First-principles data

monoclinic Ca₂Mg₂Ag₅Au₃In₄ (Cm)
functional: PET-OMat-S (machine-learned potential)
formation energy from the elements: -0.34 eV atom⁻¹

trigonal ordered La₃MnIn₀.₅Ga₀.₅S₇ (P3)
functional: HSE06
remark: not the ground state
computed band gap: 2.85 eV

orthorhombic YLu₂AlLa₁₂O₄ (Pmm2)
functional: MACE-MPA-0 (machine-learned potential)
atomic volume: 27.2 Å³ per atom

TiNbCAs (P63mc), neutral As interstitial, 32-atom cell
functional: MS2
electronic density of states near the Fermi level (within about 0.4 eV): 0.342 states/eV per atom

cubic BaSrHgSn (F-43m), point defect Hg(Ba)[0], pure-element reservoirs, 32-atom supercell
functional: PET-OMat-S (machine-learned potential)
E_form: 1.46 eV

tetragonal ordered ZnS₀.₄Se₀.₂Te₀.₄ (I-4m2)
functional: PBEsol
computed band gap: 0.98 eV

orthorhombic CsRbGeCl₃Br (Amm2)
functional: PBEsol
remark: doubtful
hole effective mass m_h* harmonically averaged over directions: 0.196 m_0

trigonal Nb₄W₂Mo₃ (P-3m1), point defect Zr(Nb) (14-fold site), 1 out of 16
functional: optB88-vdW
remark: doubtful: the average over energy may be far from the value at the Fermi level itself, and can even change the other way
electronic density of states near the Fermi level (within about 0.4 eV): 0.611 states/eV per atom

La3CoAl3Sn2 (P-62m), (10-10) surface, 6.4 Å film
functional: PBEsol
remark: doubtful
electronic density of states near the Fermi level (within about 0.2 eV): 0.788 states/eV per atom

Pd13Te3 (Fd-3m), Pb substituting for Pd (next to 10 Pd and 4 Te), 1 in 26
functional: r2SCAN+SOC
electronic density of states near the Fermi level (within about 0.4 eV): 0.579 states/eV per atom

(100) tetragonal ordered Mg₀.₈Zn₀.₂Se surface (I-4m2), film thickness 6.2 Å
functional: HSE06
ionization potential (IP): 6.41 eV

tetragonal Sc₂Cu₂Bi (P4/mbm)
functional: r2SCAN
unit-cell parameter a: 6.965 Å
c: 3.903 Å

(100) tetragonal Sc₂Zn₂Al surface (P4/mbm), film thickness 13.4 Å
functional: PBEsol
computed band gap: 0.00 eV

wolframite-type GaTaO4 (P2/c), La substituting for Ta, 1 in 8
functional: r2SCAN+rVV10
total magnetization of the cell: 2 μB
highest spin moment of any atom: 0.428 μB

hexagonal NbNi₁₇ (P-6m2), two solute atoms far from each other
functional: PBEsol
unit-cell parameter a: 7.428 Å
c: 8.091 Å
minimum Nb–Nb separation: 4.045 Å

trigonal Sc₃In₂AlN₆ (P-3m1), point defect P(N) (site 3 of 3), 1 out of 18
functional: r2SCAN
substitutional energy: 2.49 eV

orthorhombic Cu₂InSn (Pmmn)
functional: LDA
electronic density of states near the Fermi level (within about 0.2 eV): 0.346 states/eV per atom

monoclinic Hf₂TiS₅Se (Cm), 2D sheet, 1L
functional: r2SCAN+rVV10
ionization potential (IP): 6.30 eV

monoclinic NbW₄S₁₀ (Cm), point defect V(S)[0] (site 3 of 10), 30-atom host supercell
functional: HSE06+D3(BJ)
electronic density of states near the Fermi level (within about 0.4 eV): 0.161 states/eV per atom

Li2CdSiTe3Se (Cm)
functional: HSE06
average nearest-neighbor distance around Se (CN = 4): 2.519 Å
average nearest-neighbor distance around Te (CN = 4): 2.710 Å

monoclinic mercury sulfide (Cm)
functional: PBEsol
computed band gap: 0.00 eV
expt.: HgS (cinnabar (alpha), P3121): band gap 2.1 eV (direct)

SrPdP (I41md), B substituting for P, 1 in 10
functional: r2SCAN
unit-cell parameter a: 4.264 Å
c: 14.19 Å
average nearest-neighbor distance at the 3-coordinate dopant site: 2.081 Å
lattice volume change on a per-atom basis: -0.801 %

rhombohedral Ga₃Al₂N₃As₂ (R3m), point defect Sn(As) (next to 4 Ga), with 25% tin
functional: r2SCAN
unit-cell parameter a: 3.357 Å
c: 47.58 Å
average nearest-neighbor distance at the 4-coordinate dopant site: 3.171 Å
lattice volume change on a per-atom basis: 2.114 %

monoclinic ordered ZnGeSb₀.₅P₁.₅ (C2)
functional: PET-OMat-S (machine-learned potential)
bulk modulus B_0: 63 GPa

(100) tetragonal CaLa₂O₂ surface (I4/mmm), film thickness 8.2 Å
functional: SCAN+rVV10
remark: doubtful
electronic density of states near the Fermi level (within about 0.2 eV): 0.691 states/eV per atom

Mg₂PbS₃, thin (11-20)-oriented layer, slab thickness of about 8 Å, indexed in the ordered cell, Pb atoms nearest the surface replaced with Sn
functional: HSE06
computed minimum direct band gap: 2.263 eV

Te₂As₂Se, 2D sheet
functional: LDA
ionization potential (IP): 5.04 eV

TaSiC2 (Cm), (010) surface, 6.5 Å film
functional: HSEsol
remark: doubtful
computed band gap: 0.47 eV

Pb4SnSSe4 (R3m), (11-20) surface, 6.4 Å film
functional: HSE06
computed minimum direct band gap: 1.138 eV

trigonal Ti₃Mo₂Si₃C₈ (P3m1)
functional: OFR2
electronic density of states near the Fermi level (within about 0.4 eV): 0.342 states/eV per atom

tetragonal Fe₂Pt₂PdNi₃ (P4mm), point defect Li(Ni) (next to 4 Fe, 6 Ni and 2 Pd), 1 out of 12
functional: r2SCAN+rVV10
remark: doubtful: it includes the strain energy of another functional's geometry
substitutional energy: 0.30 eV

Sr5As3 (P63/mcm), La substituting for Sr (14-fold site), 1 in 30
functional: rev-vdW-DF2
electronic density of states near the Fermi level (within about 0.4 eV): 0.290 states/eV per atom